r2SCAN predicts that Rh2SnTi (I4/mmm) has a formation enthalpy of -0.79 eV/atom.
SCAN+rVV10 predicts that Y2SbO2 (I4/mmm) has a calculated energy gap of 0.00 eV.
CHGNet 0.3.0 (machine-learned potential) predicts that CSi3 (Imm2) ((001) plane strained biaxially by -4.5%) (remark: without LO-TO splitting) has an ω_max(Γ) of 777 cm⁻¹.
SCAN gives ClHLi2O (P4mm) a calculated energy gap of 6.08 eV.